Calculated properties

Formula & Space group & Method & Shear modulus [GPa] & Young's modulus [GPa] \\
\hline
PbSi3Te4 & Pm-3m & r²SCAN+rVV10 & 41 & 97 \\